DFT results

compound	symmetry	functional	remark	net magnetization [μB/atom]
Au4K5Cl	R-3m	r2SCAN meta-GGA	-	0.00
AgTaF6 (silver hexafluorotantalate)	P42/mcm	DFT (PBE)	-	0.00
In3AgLa2	P3m1	r2SCAN meta-GGA	-	0.00
LuCsO2	P4/nmm	r2SCANh	-	0.00
CsAs	P21/c	r2SCAN+rVV10	-	0.00
Pt8Ga3Ge	Pm	r2SCAN meta-GGA	-	0.00
NiCdF4	P2/c	r2SCAN+U	-	0.00
Ag3Cu2Ru2La12	Immm	r2SCAN meta-GGA	-	0.00
Li2CO3 (dilithium carbonate)	Cm	r2SCAN+rVV10	-	0.00
H3O4I	R3c	r2SCAN+D4	-	0.00
SrSi (strontium monosilicide)	Pnma	r2SCAN meta-GGA	-	0.00
MgPbSiO4	P1	DFT (PBE)	-	0.00
Ce2Ni3Zn14	R-3m	r2SCAN meta-GGA	the magnetic order is undecided	0.10
Ce2Ag8Al9	R-3m	DFT (PBE)	-	0.00
Mn3B10	C2/m	DFT (PBEsol)	the magnetic order is undecided	0.00
Ag2PbO2	C2/c	r2SCAN meta-GGA	-	0.00
NbCsTeO6	Imma	r2SCAN meta-GGA	-	0.00
Pt2HfY	Pmmn	r2SCAN meta-GGA	-	0.00
CaBa2Cl6	Fm-3m	DFT (PBE)	-	0.00
PbLiKO2	Cm	HSE06+D3	-	0.00
Rh2O3	R-3c	r2SCAN+U	-	0.00
CoF	Fm-3m	r2SCAN+U	-	0.00
orthorhombic perovskite barium lead oxide	-	DFT (PBE)	-	0.00
Ca5MgPb3	P63/mcm	r2SCAN meta-GGA	-	0.00